Computed values

In the lab, PtSi (Pnma) shows a work function of 4.97 eV. Calculations on orthorhombic PtSi(0 1 0) surface [Pnma] (7.2 Å film) with DFT-PBE yield a work function φ of 4.87 eV. With DFT-PBE, we obtain for the (010) surface of Ca6AuMg [C2/m] (8.7 Å film) a work function φ of 2.81 eV. In experiments on HfC (Fm-3m), the work function is 3.4 eV. With DFT-PBEsol, we obtain for B1 HfC(1 1 0) surface (8.1 Å film) a work function φ of 3.75 eV. With DFT (LDA), we obtain for the (010) surface of TiGeSi [Fdd2] (10.7 Å film) a work function φ of 4.12 eV. Calculations on PtPd3Ni2Si3(0 1 0) surface [Amm2] (21.1 Å film) with DFT-PBEsol yield a work function φ of 4.79 eV. Calculations on TaNbP2(0 1 0) surface [Cm] (5.0 Å film) with DFT-HSE06 yield a work function φ of 4.70 eV. With DFT-PBE, we obtain for a thin (111)-oriented layer of Ni3Fe (about 8 Å thick, with Pt for the outermost Ni) a work function φ of 5.34 eV. With DFT-HSE06, we obtain for a neutral bismuth vacancy (VBi) (site 1 of 2) in a sheet of Bi2InSbTe6 (20-atom cell) a work function φ of 5.34 eV. With vdW-DF-cx, we obtain for an ultrathin sheet of ScGe2SbSe5 [P3m1] (2 layers) (remark: doubtful) a work function φ of 3.98 eV. Calculations on antimony at the tin position (SbSn) in a sheet of SnO (25% Sb) with MS2 (remark: doubtful) yield a work function φ of 2.95 eV. Calculations on MnP-type PtGe(0 0 1) surface [Pnma] (9.1 Å film) with DFT-r2SCAN yield a work function φ of 4.78 eV. With DFT-PBEsol, we obtain for PdSi(0 0 1) surface [Pmmn] (5.0 Å film) (remark: doubtful) a work function φ of 4.51 eV. With DFT-PBE, we obtain for Ti4C3N(11-20) surface [R-3m] (7.6 Å film) a work function φ of 3.57 eV. Calculations on the (001) surface of TiSe [Pnma] (12.5 Å film) with DFT-r2SCAN yield a work function φ of 3.96 eV. With DFT-PBE, we obtain for TaRuO4(1 0 0) surface [Cmmm] (12.8 Å film) a work function φ of 4.67 eV. With DFT-PBE, we obtain for the (010) surface of GaAlSb2 [Cm] (5.5 Å film) a work function φ of 4.43 eV. Calculations on Y2BiO2(1 0 1) surface [I4/mmm] (3.7 Å film) with DFT (LDA) yield a work function φ of 3.77 eV. With rev-vdW-DF2, we obtain for PdSn(0 1 0) surface [Pnma] (7.9 Å film) a work function φ of 4.46 eV. Calculations on the (110) surface of HfPd2 [I4/mmm] (4.8 Å film) with DFT-PBE yield a work function φ of 4.18 eV. With DFT-PBEsol, we obtain for NaMoSO(11-20) surface [R3m] (7.6 Å film) a work function φ of 2.74 eV. Calculations on Sr2SnBiP2(1 1 0) surface [P4mm] (12.6 Å film) with DFT-PBE yield a work function φ of 3.69 eV. Calculations on a neutral vanadium vacancy (Vac_V) in a sheet of VOCl (24-atom cell) with DFT-r2SCAN (remark: doubtful) yield a work function φ of 6.02 eV. Calculations on NbSiAs(1 0 0) surface [P4/nmm] (13.9 Å film) with DFT-PBEsol yield a work function φ of 4.47 eV. With DFT-PBEsol, we obtain for PdAu4(0 0 1) surface [C2/m] (6.0 Å film) a work function φ of 5.06 eV. Calculations on an ultrathin sheet of TaSe2 with optB88-vdW yield a work function φ of 5.63 eV. With DFT-PBEsol, we obtain for OsGa3(0 0 1) surface [P42/mnm] (10.1 Å film) a work function φ of 4.60 eV. With DFT-PBE, we obtain for Rh2Cu(1 0 1) surface [I4/mcm] (5.5 Å film) a work function φ of 4.91 eV. With DFT (LDA), we obtain for CoTe2(1 1 0) surface [Pa-3] (4.4 Å film) a work function φ of 4.86 eV. As measured, CrSi2 (P6222) has a work function of 3.7 eV. With rSCAN, we obtain for hexagonal CrSi2(0001) surface (6.3 Å film) a work function φ of 4.24 eV. With DFT (LDA), we obtain for the (100) surface of Ni2B [I4/mcm] (9.8 Å film) a work function φ of 4.55 eV. Calculations on Ti2GeSi3(1 0 0) surface [C2] (8.4 Å film) with DFT-PBEsol yield a work function φ of 4.27 eV. With DFT-r2SCAN, we obtain for TiNbCu2(1 1 0) surface [P4mm] (8.8 Å film) a work function φ of 4.37 eV.